Calculated properties

Within HSE06//r2SCAN+rVV10, the clean rutile SnO₂(110) surface after O → 2 Br exchange at 1.6 O sites per nm² (surface unit cell of 1.29 nm²) (remark: sensitive to the slab's thickness) is found to have a valence band maximum of the slab's upper half relative to vacuum of -7.87 eV and a LUMO level of the upper half of the slab relative to vacuum of -5.61 eV.